SevenNet-0 (machine-learned potential) gives Y2Ni2Te (#187) a C44 of 31.28 GPa, a Poisson's ratio (Hill) of 0.329, an isotropic aggregate V_P of 3.994 km s⁻¹, an isotropic aggregate V_S of 2.017 km s⁻¹ and a Debye characteristic temperature from elastic data of 238.8 K.